First-principles data

crystal & space group & case & method & net moment [μB per atom] & observed \\
\hline
rhombohedral CoAg & R$\bar{3}$m, #166 & pressure: 2 GPa & DFT (LDA) & 0.82 & - \\
monoclinic Co$_{3}$RuNi$_{4}$Si$_{4}$ & Pm, #6 & - & r2SCAN+rVV10 & 0.33 & - \\
rhombohedral manganese(III) chloride & R$\bar{3}$, #148 & - & DFT (LDA) & 1.00 & - \\
tetragonal BaYCo$_{2}$O$_{5}$ & P4/mmm, #123 & ferromagnetic (001) sheets with alternating magnetization & DFT-PBEsol & 0.00 & - \\
tetragonal Cu$_{2}$MnCl$_{4}$ & I$\bar{4}$, #82 & - & SCAN & 0.71 & - \\
trigonal VPt$_{2}$S$_{6}$ & P$\bar{3}$m1, #164 & pressure: 4 GPa & OFR2 & 0.14 & - \\
trigonal PdNi$_{2}$ & P$\bar{3}$m1, #164 & - & DFT (LDA) & 0.52 & - \\
Heusler MnCo$_{2}$Si & Fm$\bar{3}$m, #225 & +0.8% biaxial strain parallel to (001) & SCAN & 1.25 & unstrained MnCo2Si (full-Heusler, Fm-3m): saturation moment per atom = 1.27 μB (bulk) \\